DFT results

Within rigid-ion Morse (force field), B3 ZnO (shear strain of +1.12% between the [110] and [001] directions) is found to have a strain energy per atom of 0.314 meV atom⁻¹ and a stress in shear of 0.772 GPa.

Within PET-MAD-S 1.6 (machine-learned potential), ZnTi2O4 (space group Fd-3m) (under biaxial strain of +2% in the (111) plane, other dimensions fixed) is found to have a strain energy per atom of 10.59 meV atom⁻¹ and a mean in-plane normal stress in the tension-positive convention of 7.715 GPa.

Sc2Ni9Ga (space group P4/mmm) (+2.4% isotropic strain within the (001) plane) was studied in MACE-MPA-0 (machine-learned potential), where its strain energy per atom equals 7.781 meV atom⁻¹ and its mean in-plane normal stress in the tension-positive convention equals 3.997 GPa.

Within MS2, Rb3CoH6 (space group Fm-3m) (+1.2% biaxial strain in the (111) plane) is found to have a strain energy per atom of 0.528 meV atom⁻¹ and a mean in-plane normal stress in the tension-positive convention of 0.522 GPa.

Within rigid-ion Morse (force field), rocksalt SrO (space group Fm-3m) (under biaxial strain of +3% in the (110) plane, other dimensions fixed) is found to have a strain energy per atom of 15.57 meV atom⁻¹ and a mean in-plane normal stress in the tension-positive convention of 4.534 GPa.

Ca4Sn2S3O5 (space group Pm) (+0.5% isotropic strain within the (001) plane) was studied in GGA-PBEsol, where its strain energy per atom equals 0.303 meV atom⁻¹ and its mean in-plane normal stress in the tension-positive convention equals 0.723 GPa.

Within MACE-MPA-0 (machine-learned potential), MnTiCl6 (space group R-3) (+2.25% shear strain between [11-20] and [0001]) is found to have a strain energy per atom of 0.706 meV atom⁻¹ and a stress in shear of 0.416 GPa.

Pu2Co (space group P-62m) (+3.6% isotropic strain within the (0001) plane) was studied in CHGNet 0.3.0 (machine-learned potential), where its strain energy per atom equals 8.572 meV atom⁻¹ and its mean in-plane normal stress in the tension-positive convention equals 1.054 GPa.

Within PET-MAD-S 1.6+D3(BJ) (machine-learned potential), Ga3AlSe3S (space group P3m1) (under biaxial strain of +1.5% in the (0001) plane, other dimensions fixed) is found to have a strain energy per atom of 4.278 meV atom⁻¹ and a mean in-plane normal stress in the tension-positive convention of 1.860 GPa.

Within HSEsol, NbAs (space group I41md) (under uniaxial strain of -2.25% in the [110] direction, other dimensions fixed) is found to have a strain energy per atom of 12.54 meV atom⁻¹ and a uniaxial stress (+ tensile, − compressive) of -10.95 GPa.

Within PET-OMat-S (machine-learned potential), Fe3Pd2Ni (space group Imma) (-0.8% isotropic strain within the (001) plane) is found to have a strain energy per atom of 1.087 meV atom⁻¹ and a mean in-plane normal stress in the tension-positive convention of -1.727 GPa.

Within DFT-LDA, KNbS3 (space group Amm2) (-1.2% uniaxial deformation along [001]) is found to have a strain energy per atom of 0.587 meV atom⁻¹ and a uniaxial stress (+ tensile, − compressive) of -0.607 GPa.